ScGa3C (Pm-3m, #221) was studied in GGA-PBE, where its formation energy equals 0.5 eV/atom. Within r²SCAN, ZrTaInC (P-6m2) is found to have a formation energy of -0.7 eV/atom. Within PET-OMat-S (machine-learned potential), Ga2NP (P-6m2, #187) (remark: doubtful: it includes the strain energy of another functional's geometry) is found to have a formation energy of 0.4 eV/atom. Ge2ZrSnO6 (P4/mmm, #123) was studied in MACE-MPA-0 (machine-learned potential), where its formation energy equals -1.6 eV/atom. Within r²SCAN, LaYO3 (P3m1) (remark: doubtful: it includes the strain energy of another functional's geometry) is found to have a formation energy of -3.8 eV/atom. In4AsSb3 (P3m1) was studied in rSCAN (remark: doubtful: it includes the strain energy of another functional's geometry), where its formation energy equals -0.2 eV/atom. Within PET-OMat-S (machine-learned potential), GaInAsSb (Pmm2, #25) is found to have a formation energy of -0.2 eV/atom. alpha-NiS (P63/mmc) (started as P63mc) was studied in GGA-PBE, where its formation energy equals -0.3 eV/atom. Experiment gives it a formation enthalpy of -92.8 kJ/mol (NiAs type, 298 K). Within GGA-PBE, PbSiSb2 (R3m, #160) (remark: doubtful: it includes the strain energy of another functional's geometry) is found to have a formation energy of 0.2 eV/atom. Within GGA-PBE, ordered Sn0.5Ge0.4Si0.1 (R3m, #160) is found to have a formation energy of 0.1 eV/atom. TaWMoP3 (P-6m2, #187) (P-6m2 order with 14% unlike pairs) was studied in SevenNet-l3i5 (machine-learned potential), where its formation energy equals -0.8 eV/atom. ordered SnS0.25Se0.75 (Pmm2, #25) was studied in PET-OMAD-S (machine-learned potential) (remark: doubtful: it includes the strain energy of another functional's geometry), where its formation energy equals -0.4 eV/atom. Ge2Bi2STe4 (Cm, #8) was studied in GGA-PBEsol (remark: doubtful: it includes the strain energy of another functional's geometry), where its formation energy equals -0.1 eV/atom. TiSnSi2O8 (P-4m2, #115) was studied in SevenNet-0 (machine-learned potential), where its formation energy equals -2.5 eV/atom. Fe7Co5Ni2 (Cmmm) was studied in GGA-PBE, where its formation energy equals 0.0 eV/atom. CoNi2Al (R-3m, #166) was studied in GGA-PBEsol, where its formation energy equals -0.1 eV/atom. WTi3S3Se5 (Pm, #6) was studied in r²SCAN+rVV10 (remark: doubtful: it includes the strain energy of another functional's geometry), where its formation energy equals -1.1 eV/atom. Fe3Co5 (Pmm2, #25) was studied in r²SCAN (remark: doubtful: it includes the strain energy of another functional's geometry), where its formation energy equals -0.1 eV/atom. Within GGA-PBEsol, Ni3N4 (Fd-3m) is found to have a formation energy of 0.5 eV/atom. Within MS2, Heusler LiRhGa2 (remark: doubtful: it includes the strain energy of another functional's geometry) is found to have a formation energy of -0.6 eV/atom. Within LDA, CdGeNBi (P3m1, #156) (remark: doubtful: it includes the strain energy of another functional's geometry) is found to have a formation energy of 0.3 eV/atom. WPt3Si4 (Pm, #6) was studied in PET-OMAD-S (machine-learned potential), where its formation energy equals -0.6 eV/atom. TaNbV2O10 (P4, #75) was studied in GGA-PBE (remark: doubtful: it includes the strain energy of another functional's geometry), where its formation energy equals -2.5 eV/atom. CdB2ZrO6 (R-3, #148) was studied in MACE-MPA-0 (machine-learned potential), where its formation energy equals -2.6 eV/atom.